Calculated properties

In$_{4}$Mg$_{3}$Sn$_{4}$ [C2/m] | r²SCAN | unscreened plasma frequency 6.18 eV | square root of the mean-square Fermi velocity 9.62 ×10⁵ m/s | figure of merit ρ$_{0λ}$ 13.5 ×10⁻¹⁶ Ω m² | ω$_{p}$,min 5.28 eV | plasma frequency along the direction where it is highest 7.16 eV | ρλ product along the best axis 10.8 ×10⁻¹⁶ Ω m²
OPdSc$_{2}$Zr [P4/mmm] | r²SCAN | unscreened plasma frequency 3.77 eV | square root of the mean-square Fermi velocity 3.17 ×10⁵ m/s | figure of merit ρ$_{0λ}$ 12.5 ×10⁻¹⁶ Ω m² | ω$_{p}$,min 3.76 eV | plasma frequency along the direction where it is highest 3.78 eV | ρλ product along the best axis 12.1 ×10⁻¹⁶ Ω m²
In$_{3}$Mg$_{12}$Pt [P4/mmm] | r²SCAN | imaginary dielectric function ε$_{2}$ (interband only) at 0.5 eV 111 | imaginary dielectric function ε$_{2}$ (interband only) at 0.75 eV 63 | imaginary dielectric function ε$_{2}$ (interband only) at 1 eV 54 | imaginary dielectric function ε$_{2}$ (interband only) at 1.25 eV 42 | imaginary dielectric function ε$_{2}$ (interband only) at 1.5 eV 35 | imaginary dielectric function ε$_{2}$ (interband only) at 2 eV 13
Ca$_{2}$NiZn$_{2}$ [C2/m] | r²SCAN | shear modulus G 18.1 GPa | Young's modulus 47.9 GPa | ν 0.32 | density ρ 4.13 g/cm^3 | bulk modulus (K) 44.9 GPa | universal elastic anisotropy index 0.63
alpha-KNO3 [Pnma] | r²SCAN | bulk modulus B 20 GPa
Ba$_{2}$CoF$_{6}$ [I4/mmm] | r2SCAN+U | bulk modulus B 67 GPa
InRh$_{6}$Zn$_{5}$ [Immm] | r²SCAN | occupation n_4d per Rh atom 8.7 | centre of gravity of the occupied Rh 4d states with respect to the Fermi energy -1.95 eV | occupation n_3d per Zn atom 10 | centre of gravity of the occupied Zn 3d states with respect to the Fermi energy -6.73 eV | occupation n_5s per In atom 1.2 | centre of gravity of the occupied In 5s states with respect to the Fermi energy -6.50 eV
GePd$_{3}$ [I4/mcm] | r²SCAN | V/N 15 A^3/atom
C$_{16}$H$_{20}$Gd$_{2}$O$_{20}$S$_{2}$ [P-1] | r2SCAN+rVV10 shifted to the HSE06 gap | long-wavelength limit of the optical refractive index n$_{∞}$ 1.71 | electronic dielectric constant 2.93 | refractive index n (λ = 589 nm) 1.74 | Δn (long-wavelength limit) 0.174 | birefringence at 589 nm 0.197 | ν$_{d}$ 32
EuHIO [C2/m] | r²SCAN | V/N 23 A^3/atom
InNaP$_{2}$Rb$_{2}$ [Ibam] | r2SCAN+rVV10 | hole effective mass along the a axis 0.58 m0 | m*$_{h}$,∥c 1.9 m0 | hole effective mass along b 7.5 m0
BeCe$_{2}$Ni$_{3}$Si$_{4}$ [P-4m2] | r²SCAN | interband ε$_{2}$ averaged over 800–2500 nm 35